DFT results

Ni2MnAl in P4/mmm
functional: PBEsol
remark: doubtful: the cell and its end members may not have kept one structure
energy of mixing from NiAl and NiMn in the Pm-3m structure: -33.52 meV/atom